Computed values

PBE0-D3(BJ)//ωB97X-D3(BJ) run on reaction GeCl3(OH)(g) + e⁻ → GeCl3⁺(g) + OH⁻(g) + e⁻ (remark: not checked against measurements) finished: thermodynamic energy threshold E_thr at 0 K = 10.92 eV